DFT results

r2SCAN predicts that O_{N} (next to 6 Ti) in rhombohedral ordered Zr₀.₄Ti₀.₆N (space group R3̄m, #166) (5% O substitution) has a DOS near EF (about ±0.4 eV) of 0.379 states/eV per atom.
PBEsol gives Zr_{Ti}⁰ (site 1 of 2) in monoclinic ZrTi₃Mo₄Si₈ (space group C2, #5) (32-atom supercell) a DOS near EF (about ±0.4 eV) of 0.602 states/eV per atom.
WC predicts that monoclinic HfNb₂CN₂ (space group C2/m, #12) has a DOS near EF (about ±0.4 eV) of 0.372 states/eV per atom.
r2SCAN predicts that a neutral B vacancy in ScBC (space group P63/mmc) (24-atom cell) has a DOS near EF (about ±0.4 eV) of 0.208 states/eV per atom.
PBEsol predicts that Cu_{Ni} in cubic Laves phase ScNi₂ (1 of 16 replaced) has a DOS near EF (about ±0.4 eV) of 0.756 states/eV per atom.
r2SCAN+rVV10 predicts that rhombohedral Zr₅Al₂C₃ (space group R3̄m, #166) has a DOS near EF (about ±0.4 eV) of 0.307 states/eV per atom.
PBEsol gives Te_{P} in cubic BaPtP (space group P2₁3, #198) (25% Te substitution) a DOS near EF (about ±0.4 eV) of 0.431 states/eV per atom.
WC gives Cl_{Se} in umangite (Cu₃Se₂) (25% Cl substitution) a DOS near EF (about ±0.4 eV) of 0.475 states/eV per atom.
r2SCAN+SOC gives monoclinic Ta₂NbC₃ (space group C2/m, #12) a DOS near EF (about ±0.4 eV) of 0.314 states/eV per atom.
r2SCAN gives the (001) surface of ZrSb (space group P213) (5.6 Å film) a DOS near EF (about ±0.4 eV) of 0.490 states/eV per atom.
LDA predicts that trigonal GaAl₅N₅P (space group P3m1, #156) has a DOS near EF (about ±0.4 eV) of 0.086 states/eV per atom.
SCAN gives a neutral C vacancy in Ge3C (space group P3m1) (36-atom cell) a DOS near EF (about ±0.4 eV) of 0.180 states/eV per atom.
PBEsol predicts that Mo5B6 (space group Cmmm) has a DOS near EF (about ±0.4 eV) of 0.398 states/eV per atom.
r2SCAN+rVV10 gives rhombohedral Pt₃Se₄S₂ (space group R3, #146) a DOS near EF (about ±0.4 eV) of 0.176 states/eV per atom.
rSCAN gives In (space group P63/mmc) a DOS near EF (about ±0.4 eV) of 0.468 states/eV per atom.
PBE gives trigonal Li₆TaNb₂O₆ (space group P3̄1m, #162) a DOS near EF (about ±0.4 eV) of 0.183 states/eV per atom.
r2SCAN gives Bi_{Ti} in trigonal TiMoS₂Se₂ (space group P3m1, #156) (1 of 4 replaced) a DOS near EF (about ±0.4 eV) of 0.272 states/eV per atom.
r2SCAN+D3(BJ)+SOC gives Sb_{Nb} in hexagonal NbMoS₄ (space group P6̄m2, #187) (doped at 1 in 4, biaxially strained by +3% in the (0001) plane) a DOS near EF (about ±0.4 eV) of 0.212 states/eV per atom.
revPBE predicts that TiV3O8 (space group Cmmm) has a DOS near EF (about ±0.4 eV) of 0.444 states/eV per atom, an electron spin polarization in an energy window around EF of 92.66 % and a largest atomic spin magnetic moment of 0.996 μ_B.
r2SCAN gives Pd_{Ni} in monoclinic CoPt₂NiSi₄ (space group Pm, #6) (1 of 4 replaced) a DOS near EF (about ±0.4 eV) of 0.275 states/eV per atom.
r2SCAN predicts that TaWMoP3 (space group P3m1) has a DOS near EF (about ±0.4 eV) of 0.399 states/eV per atom.
PBEsol gives tetragonal CuIn₅Se₈ (space group I4̄m2, #119) a DOS near EF (about ±0.4 eV) of 0.270 states/eV per atom.
r2SCAN+rVV10+SOC predicts that a neutral Te-on-Bi antisite (site 2 of 2) in BiScSTe2 (space group R3m) (30-atom cell) has a DOS near EF (about ±0.4 eV) of 0.234 states/eV per atom.
r2SCAN predicts that the (101) surface of CuAl2-type CrSb₂ (thickness t = 10.6 Å) has a DOS near EF (about ±0.4 eV) of 0.586 states/eV per atom, an electron spin polarization in an energy window around EF of 6.14 % and a largest atomic spin magnetic moment of 3.442 μ_B.
optB86b-vdW predicts that cubic MoZn₇ (space group Fm3̄m, #225) has a DOS near EF (about ±0.4 eV) of 0.276 states/eV per atom.
PBE+D3(BJ) predicts that As_{Ge} (next to 3 Ge and 1 Sn) in trigonal SnGe₂ (space group P3m1, #156) (1 of 16 replaced) has a DOS near EF (about ±0.4 eV) of 0.138 states/eV per atom.
r2SCAN+SOC gives a neutral Th vacancy in ThTiB4 (space group Cmmm) (24-atom cell) a DOS near EF (about ±0.4 eV) of 0.333 states/eV per atom.
rev-vdW-DF2 gives P_{Se} in CdI2-type PtSe₂ (1 of 18 replaced) (remark: doubtful) a DOS near EF (about ±0.4 eV) of 0.244 states/eV per atom.
PBE gives cubic ordered Hf₀.₂₅Zr₀.₇₅C (space group Pm3̄m, #221) a DOS near EF (about ±0.4 eV) of 0.156 states/eV per atom.
r2SCAN gives Mo_{Hf} (next to 2 C and 4 N) in triclinic Hf₂CN (space group P1̄, #2) (1 of 16 replaced) a DOS near EF (about ±0.4 eV) of 0.198 states/eV per atom.
PBEsol predicts that V_{C}⁰ (next to 2 Hf and 4 Ta) in cubic HfTa₃C₄ (space group Pm3̄m, #221) (32-atom supercell) has a DOS near EF (about ±0.4 eV) of 0.305 states/eV per atom.
optB88-vdW predicts that Zn_{Al} (site 4 of 5) in monoclinic CdAl₇ (space group P2/m, #10) (7.14% Zn substitution) has a DOS near EF (about ±0.4 eV) of 0.397 states/eV per atom.